formula & space group & case & method & remark & result \\
\hline
WH2Cl3 + AlH3 → WH3Cl2 + AlH2Cl (gas-phase ligand exchange) & - & - & r2SCAN-D4//ωB97X-D3(BJ) & not checked against measurements; a structure keeps a stray imaginary mode; strong spin-orbit coupling is left out & ΔH_rxn at 298 K -55.5 kJ mol⁻¹ \\
formation of RhH2Br(CO)3 from RhH(CO)3 and HBr by gas-phase oxidative addition & - & - & r2SCAN-D4//ωB97X-D3(BJ) & the same calculation in ωB97M-V missed its lab check on transition metals' reaction enthalpies & ΔH_rxn at 298 K -64.6 kJ mol⁻¹ \\
4H-CSi & - & S–Ga defect pair (SC–GaSi), 4H polytype, charge 0, spin 1/2, on the hexagonal site of C and the hexagonal site of Si, about C1 symmetry, nucleus: Ga with 3 C at 1.94 to 1.95 Å and 1 S at 2.28 Å, part of the defect, 3.63 Å from the atom with the most spin & HSE06 & may not be the lowest state of this charge; the cell is far too small for this state; sensitive to the k-mesh; rough, as it's sensitive to the k-mesh; the isotropic part lacks core polarization & Fermi contact term for ⁶⁹Ga 4.23 MHz; anisotropic part (A∥ − a_iso)/2 of the ⁶⁹Ga hyperfine interaction -0.19 MHz \\
Ga-Zn-O in the amorphous phase (Ga:Zn at. ratio 2:1) & - & O atom (bonded to 2 Ga and 1 Zn; 2.99 Å from the defect) at an O vacancy holding one H (charge +1; as H on metal; the missing O was bonded to 2 Ga and 1 Zn; nearest metals Ga at 1.7 Å, Zn at 3.0 Å, Ga at 3.0 Å, Ga at 3.2 Å and Ga at 3.5 Å) & HSE06 on r2SCAN geometries & such values missed their lab check; a learned potential made the glass; includes a lasting rearrangement of the glass & ¹⁷O quadrupole coupling C_Q (eQV_zz/h) 6.10 MHz \\
the gas-phase ligand exchange NbF5 + GeH4 → NbHF4 + GeH3F & - & - & transition-state theory with Eckart tunneling on ωB97M-V//ωB97X-D3(BJ) & not checked against measurements & log10(k∞/cm³ molecule⁻¹ s⁻¹) at 100 °C -27.3; log10(k∞/cm³ molecule⁻¹ s⁻¹) at 200 °C -24.2; log10(k∞/cm³ molecule⁻¹ s⁻¹) at 300 °C -22.2; log10(k∞/cm³ molecule⁻¹ s⁻¹) at 400 °C -20.7 \\
gaseous Ga(NMe2)2 & - & name: bis(dimethylamido)gallium & binary-encounter-Bethe (BEB) theory on G0W0 levels//ωB97X-D3(BJ) & not checked against measurements & 50 eV total electron ionisation (EI) cross-section 19.9 Å²; 70 eV total electron ionisation (EI) cross-section 21.0 Å²; 100 eV total electron ionisation (EI) cross-section 20.4 Å²; 200 eV total electron ionisation (EI) cross-section 16.3 Å²; 500 eV total electron ionisation (EI) cross-section 9.79 Å²; 1000 eV total electron ionisation (EI) cross-section 6.03 Å² \\
a-In–Ga–Zn–O with cation ratio In:Ga:Zn = 2:1:1 & - & O atom (bonded to 2 In and 2 Zn; 3.74 Å from the defect) at an O vacancy holding one H (charge +1; as H on metal; the missing O was bonded to 3 In; nearest metals In at 1.9 Å, In at 2.1 Å, In at 2.3 Å, In at 3.1 Å and Ga at 3.3 Å) & LAK on r2SCAN geometries & such values missed their lab check; a learned potential made the glass & ¹⁷O quadrupole coupling C_Q (eQV_zz/h) 1.26 MHz \\
MoO2Cl2 adsorbed on GaN(10-10), with one F on each top Ga and one H on each top N & - & coverage 1.01 per nm², reacted: MoO2FCl2 (with F from the surface, on F and Ga) & r2SCAN+rVV10 & not checked against measurements; other products may be lower & energy change on reactive adsorption of the gas-phase molecule (negative if exothermic) -1.23 eV \\
MgO & Fm-3m, #225 & Na–N defect pair (NaMg–NO), charge +4, Cs symmetry, local vibrational mode: the 3rd highest of 3 & r²SCAN & - & angle between ⟨111⟩ and the displacement of the defect N atom 13 ° \\
zinc blende CdTe & F-43m, #216 & Ta dopant on a Cd site (TaCd), net spin 1 μB at charge +2 and 2 μB at charge +1 & r²SCAN & such energies were too low in their lab check & vertical emission energy for radiative capture of an electron by the defect in charge state +2 0.66 eV; vertical electron photoionization energy of the defect in charge state +1 1.08 eV; photon energy of vertical emission on hole capture at charge +1, if radiative 0.09 eV; vertical valence-band-to-defect transition energy, initial charge +2 0.52 eV \\
wurtzite AlN & P63mc & Mn on Al's site, charge 0, spin 2, about C3v symmetry, nucleus: Al with 4 N at 1.89 to 1.92 Å, 4.93 Å from the atom with the most spin & PBEsol on HSE06 geometries & - & ²⁷Al CQ 2.76 MHz; local spin population from Voronoi analysis 0.000 electrons \\
HfO4Zr & Pc, #7 & W–Si defect pair (WHf–SiHf), polar orthorhombic phase, Hf and Zr in alternate (001) planes, charge +1, spin 1/2, about C1 symmetry, nucleus: O with 1 W at 1.87 Å and 2 Zr at 2.09 to 2.16 Å, 1.87 Å from the atom with the most spin & HSE06 & - & p-orbital spin population in the atom's PAW sphere -0.006 electrons \\
beta-Si3N4 & P63/m & interstitial Rh, charge +2, spin 1/2, about Ci symmetry, nucleus: Si with 4 N at 1.70 to 1.78 Å, 2.84 Å from the atom with the most spin, mean of 2 alike & r2SCAN on HSE06 geometries & - & local spin population from Voronoi analysis -0.001 electrons \\
In-Ga-O in the amorphous phase (In:Ga at. ratio 3:1) & - & O atom (bonded to 2 In and 2 Ga; 3.99 Å from the defect) at interstitial H (charge +1; as a hydroxyl; nearest metals Ga at 2.2 Å, In at 2.6 Å, In at 3.0 Å, Ga at 3.1 Å and In at 3.2 Å) & LAK on r2SCAN geometries & such values missed their lab check; a learned potential made the glass & ¹⁷O quadrupole coupling C_Q (eQV_zz/h) 2.66 MHz \\
Al(CH2)(CH3)2 + HBr abstraction channel of the gas-phase Br + Al(CH3)3 reaction & - & - & collision-limit rate theory on PBE0-D3(BJ)//ωB97X-D3(BJ) & no saddle was found, and the real rate may be far lower; the pair may be trapped as a complex & base-10 logarithm of an upper limit to the limiting high-pressure rate constant k∞ in cm³ molecule⁻¹ s⁻¹ at 100 °C -13.5; base-10 logarithm of an upper limit to the limiting high-pressure rate constant k∞ in cm³ molecule⁻¹ s⁻¹ at 200 °C -12.2; base-10 logarithm of an upper limit to the limiting high-pressure rate constant k∞ in cm³ molecule⁻¹ s⁻¹ at 300 °C -11.3; base-10 logarithm of an upper limit to the limiting high-pressure rate constant k∞ in cm³ molecule⁻¹ s⁻¹ at 400 °C -10.7 \\
α-cristobalite SiO2(101) with 4.9 single silanols per nm² & - & band of the bend of OH bonded to Si (mixed with the Si-O stretch of OH bonded to Si; the lower in wavenumber of 2 such; one mode per cell) at the reacting site after the step O-HfCl3* + H2O2 → O-HfCl2(OOH)* + HCl (earlier: HfCl4 binds at O-H and loses Cl as HCl), 1.6 nm² cell & rev-vdW-DF2 & such values missed their lab check in r2SCAN+rVV10; the product may have lower forms & band position (harmonic approximation) 856 cm^-1 \\
AlCo & Pm-3m, #221 & freestanding [111]-oriented nanowire, 1.47 nm in diameter,, 74 atoms per repeat, as Al37Co37 & RPBE on rescaled PBEsol geometries & functionals differ widely on its moments & largest local magnetic moment on any atom 0.77 Bohr magnetons; minimum local magnetic moment (negative if antiparallel to the largest) -0.04 Bohr magnetons; Σμ_i over all atoms in the 74-atom cell 12.98 Bohr magnetons \\
additional germanium atom in an amorphous SiOCN matrix containing 11% hydrogen & - & mean over cells' lowest sites & DD-PBE0 on r2SCAN geometries & not checked against measurements; the glass is a bond-switching model & (2+/0) charge transition level above the VBM 2.81 eV \\
monoclinic HfO2 & P21/c & N on O's site next to Ti on Hf's site, charge 0, spin 1/2, on the O site with 3 Hf at a mean 2.08 Å, about C1 symmetry, nucleus: N with 1 Ti at 1.95 Å and 2 Hf at 2.16 to 2.22 Å, part of the defect and with the most spin & HSE06 & this charge is never the stable one & p-orbital spin population in the atom's PAW sphere 0.524 electrons \\
monoclinic ZrO2 & P21/c & N on O's site next to Si on Zr's site, charge 0, spin 1/2, on the O site with 4 Zr at a mean 2.21 Å, about C1 symmetry, nucleus: Zr with 6 O at 2.03 to 2.26 Å and 1 N at 2.46 Å, 2.46 Å from the atom with the most spin & HSE06 & this charge is never the stable one; the isotropic part lacks core polarization & b(⁹¹Zr) (axial hf coupling, A∥ = a + 2b) -2.91 MHz \\
a Si vacancy near the interface of SiO2 on Si0.75Ge0.25(110) strained to Si & - & 8.7 Å into the Si0.75Ge0.25 from interface 1, at a site bonded to 3 Ge + 1 Si & HSE06 & one site in one model; this method missed its lab check & thermodynamic charge transition level ε(0/-1) referenced to the Si0.75Ge0.25 valence band maximum 0.59 eV; (0/-1) charge transition level below the CBM of Si0.75Ge0.25 0.30 eV; E(0/-1) − EV, with EV of amorphous SiO2 4.42 eV; energy from the 0/-1 transition level up to the amorphous SiO2 CBM 3.05 eV; thermodynamic charge transition level ε(-1/-2) referenced to the Si0.75Ge0.25 valence band maximum 0.87 eV; (-1/-2) charge transition level below the CBM of Si0.75Ge0.25 0.03 eV \\
perovskite-type BaZrO3 incorporating 1 Al on the Zr sublattice and 1 H in the interstices per 8 formula units & - & lowest arrangement found, stress-free, space group P1, pseudocubic axes a ≤ b ≤ c, single domain at 0 K and fixed strain & PBEsol & the same calculation in r2SCAN+rVV10 missed its lab check; a very soft mode makes the permittivity uncertain along one axis; functionals disagree on whether it's polar; the cell is polar, so this may be a frozen ferroelectric's response & avg. static dielectric constant κ 48.5; zero-frequency relative permittivity along a 45.7; b-axis static dielectric constant 47.2; static relative permittivity along the c axis 52.6 \\
the aqueous cleavage of the Si-Cl bond of SiH3-Cl by HF & - & 3 further explicit waters, etchant at 1 mol/L, associative path & r2SCAN-D4/SMD//B3LYP-D4 & this method missed its lab check; no saddle was found, so a constrained structure stands in for it & Gibbs free energy of TS2 (Si–Cl bond cleavage) relative to the separated reactants at 25 °C 9.7 kJ mol⁻¹ \\
elementary step Al(CH3)Cl* → AlCl* + CH3* over the Al termination of Al3Ta(110) in the presence of preadsorbed carbon (9.3 atoms/nm²) & - & 1.4 nm² cell & r2SCAN+rVV10//rev-vdW-DF2 & the same calculation in rev-vdW-DF2 missed its lab check on clean surfaces' barriers; the surface itself rearranges; the layer rearranges into a higher form than its reference, and a lower one may exist; an adsorbed state may be short-lived; the layer has a lower arrangement that the search missed; the search may have missed a lower arrangement of the layer; may include a further rebuilding of the surface; only an estimate, as no saddle converged & reaction barrier measured from the adsorbed reactant 0.28 eV \\
Au & Fm-3m, #225 & Sn solute atom at an Au lattice site, coherent TB on (111), & RPBE on rescaled r2SCAN geometries (VASP) & not checked against measurements & segregation energy at the site closest to the fault plane (negative = bound) -0.039 eV \\
Hf2Si2O5N2 in the amorphous state & - & reaction Si-N + H2 → Si-H + H-N of one molecule with one Si-N bond, at one 1.68 Å bond picked for a low transition state, with the attacked Si bonded to 2 O and 2 N, and the leaving N to 2 Si and 1 Hf at angles of 121° and 128° to the bond & r2SCAN+rVV10 & a learned potential made the glass; the attacked bond doesn't fully break & computed Eg(Γ) at the transition state 3.73 eV; computed Γ-point band gap of the product supercell 3.48 eV \\
short-circuited RuO2(100)/Hf0.5Zr0.5O2(001)/RuO2(100) capacitor with a polar Pca2_1 film and O-terminated electrodes & - & 8 cation planes thick, ordered alloy, rutile RuO2 strained to fit the film, abrupt single-domain model, polarization counted from cubic fluorite, with 1/2 N added for each outermost cation at its top interface, polarized away from the top interface & RPBE on r2SCAN+rVV10 geometries & not checked against measurements; sensitive to spin; sensitive to spin in the reference capacitor; the reference film became distorted at an interface & Δ(E_CBM − EF) at the top interface relative to the stoichiometric termination -0.30 eV \\
monoclinic (P21/c) Hf0.5Zr0.5O2 with Ti on 12.5% of the cation sites & - & clamped to the polar phase's (111) plane at -2% biaxial strain, in its own lowest orientation, one quasi-random Hf14Zr14Ti4O64 cell & r²SCAN & not checked against measurements; the monoclinic phase is strongly distorted & orientationally averaged static dielectric constant, clamped cell 25.6; static permittivity normal to the film at fixed strain, with its long axis at about 55° to the film's normal, its twofold axis at about 55° to the film's normal and the normal within its acute angle 24.7; tr(ε∞)/3 4.90; minimum principal value of the static relative permittivity tensor at fixed strain 16.9; intermediate principal value of the clamped static dielectric tensor 26.2; ε_max^S (static, largest principal value) 33.8 \\
single Nb atom on free-standing graphene with a divacancy co-doped by N and O alternating over its 4 rim sites & - & - & RPBE on r2SCAN+rVV10 geometries & the same calculation in r2SCAN+rVV10 missed its lab check & binding strength at the deepest site, measured from the isolated atom (positive if bound) 5.73 eV; saddle-point energy for permeation relative to the free atom -2.79 eV; energy relative to an adatom on the pristine sheet at its deepest site -5.01 eV; energy at the top of the pass-through path measured from the adatom state on the pristine monolayer -2.06 eV \\
reaction NiCp(NO)* → Ni(Cp)* + NO* on Si-terminated NiSi2(111) precovered with 7.8 Cl per nm² & - & 1.15 nm² cell & r2SCAN+rVV10//rev-vdW-DF2 & the same calculation in rev-vdW-DF2 missed its lab check on clean surfaces' barriers; an adsorbed state may be short-lived; the surface itself rearranges; the layer rearranges into a higher form than its reference, and a lower one may exist; only an estimate, as no saddle converged & reaction barrier measured from the adsorbed reactant 0.86 eV \\
diamond cubic Si & Fd-3m & Bi on Si's site next to Se on Si's site, charge 0, spin 1/2, about C3v symmetry & DD-PBE0 on HSE06 geometries & probably depends on the cell's size & sum of Bi atomic spin populations 0.01 electrons; sum of Se atomic spin populations 0.03 electrons; sum of Si atomic spin populations 0.96 electrons \\
clean Si0.75Ge0.25(001)-(2×1) at the in-plane lattice constant of Si (−1.0% strain) & - & reaction Bi (adatom) + Si (top layer) → Bi (top layer) + Si (adatom) (an adatom's exchange into the top layer), 2.36 nm² cell & transition-state theory on HSE06-D3(BJ)//r2SCAN+rVV10 & not checked against measurements; one random arrangement of the alloy; this method's largest rise lies between other states & log k (base 10, s⁻¹), 400 °C 4.8; log k (base 10, s⁻¹), 600 °C 6.7; log k (base 10, s⁻¹), 800 °C 7.9; log k (base 10, s⁻¹), 1000 °C 8.8 \\